Calculated properties

* Cu in Fm-3m, Mn-Ru pair (Mn on Cu's site and Ru on Cu's site), 108-site supercell, 3.57 Å apart, on lattice sites 3.57 Å apart, sharing 4 host neighbours: r2SCAN meta-GGA minimum Ru-Cu distance 2.56 Å, off-center displacement of Ru 0.00 Å